Calculated properties

Calculations on zirconium trisulfide (P2₁/m) (+3% strain applied along the [010] axis) with GFN1-xTB (tight binding) (remark: doubtful: it relaxed to a cell whose proportions differ from the given one's by over 8%) yield a strain-induced change in total energy of 4.376 meV/atom and a uniaxial stress σ (positive in tension) of 2.454 GPa.